B+Lu co-substituted rocksalt AlN (cation-site fractions: 16.7% B, 16.7% Lu), stress-free, one quasi-random Al32B8Lu8N48 cell; r2SCAN+rVV10; Bader charge of Al (average) 2.51 e; Bader charge of Lu (average) 1.97 e; Bader charge of B (average) 2.24 e; Bader charge of N (average) -2.38 e
wurtzite-structure AlN containing 25 at.% strontium and 25 at.% germanium relative to total cations, stress-free, one quasi-random Al24Sr12Ge12N48 cell; r2SCAN+rVV10; Bader charge of Al (average) 2.48 e; Bader charge of Sr (average) 1.44 e; Bader charge of Ge (average) 1.98 e; Bader charge of N (average) -2.09 e
Al,Cl-codoped polar orthorhombic ZrO$_2$ (Pca2₁) with Al on 6.25% of cation sites and Cl on 3.12% of anion sites, stress-free, one quasi-random Zr30Al2O62Cl2 cell; r2SCAN+rVV10; Bader charge of Al (average) 2.58 e; Bader charge of Zr (average) 2.68 e; Bader charge of O (average) -1.36 e; Bader charge of Cl (average) -0.77 e
(Al, H)-codoped Hf$_{0.5}$Zr$_{0.5}$O$_2$ in the antipolar Pbca structure (6.25% cation and 3.12% anion substitution, respectively), stress-free, one quasi-random Hf15Zr15Al2O62H2 cell; r2SCAN+rVV10; Bader charge of Al (average) 2.60 e; Bader charge of Hf (average) 2.72 e; Bader charge of Zr (average) 2.67 e; Bader charge of H (average) -0.62 e; Bader charge of O (average) -1.37 e